With r²SCAN+SOC, we obtain for a (101̄0) slab of MgYAu₂ [P6₃/mmc, No. 194] (slab thickness = 12.0 Å) a calculated E_gap of 0.0 eV. Calculations on a (010) slab of BaCaCdAs₂ [Cmc2₁, No. 36] (slab thickness = 8.8 Å) with HSE yield a calculated E_gap of 1.1 eV. Calculations on NiPt [I4₁/amd, No. 141] with HSE yield a calculated E_gap of 0.0 eV. In experiments on Pt0.5Ni0.5 (alloy, disordered fcc, Fm-3m), the band gap is 0 eV (a metal, no gap). With HISS, we obtain for a (001)-oriented film of Ni₂Al₅ (thickness t ≈ 10 Å) a calculated E_gap of 0.0 eV. Calculations on a 2D slab of USbAsO₆ [Cm, No. 8] (1-layer-thick film) with r²SCAN+D3(BJ)-ATM yield a calculated E_gap of 2.4 eV. With SOGGA, we obtain for the (11-20) surface of Zr4AlC2Sb [P-6m2] (5.0 Å film) a calculated E_gap of 0.0 eV. Calculations on Cs₅F₄Cl [C2/m, No. 12] with DFT-LDA yield a calculated E_gap of 4.7 eV. With HSE, we obtain for a (100)-oriented film of BaCdBiF (thickness ≈ 9 Å, indices referred to the ordered cell, Sb substituted for the outermost Bi) a calculated E_gap of 1.1 eV.